{"formula": "ZnIrTi₂", "sg": "P4/mmm", "xc": "r2SCAN", "reflectance at 450 nm [%]": 46, "reflectance at 550 nm [%]": 57, "reflectance at 633 nm [%]": 56, "reflectance at 650 nm [%]": 56}